Simulation summary

Compound & Space group & Case & Method & Result \\
\hline
YRuGa5 & P4/mmm & Ag substituting for Ru, 1 in 4 & DFT (r2SCAN) & substitution energy 1.60 eV \\
CdSn$_{2}$As$_{2}$ & R-3m, #166 & (11-20) surface, 4.0 Å thick & DFT (r2SCAN) & average nearest-neighbour interatomic distance 2.636 angstrom; film thickness (nucleus to nucleus) 2.145 angstrom; shortest interatomic distance d$_{min}$ 2.633 angstrom \\